α-Al2O3, aluminum monovacancy, most stable configuration of each charge state | HSEsol (remark: the supercell may bias an open shell's anisotropy; not checked against measurements) | change in formation energy per unit tensile biaxial strain in the (001) plane for charge state -1 with the Fermi level at the valence band maximum: -146 meV/% | minimum ∂E_form/∂ε over orientations, uniaxial tension along [100] with lateral relaxation, charge state -1, Fermi level at E_v: -64 meV/% | upper limit over orientations of the formation energy vs. tensile strain slope, uniaxial stress along [100], charge -1, Fermi energy at the valence band edge: -37 meV/%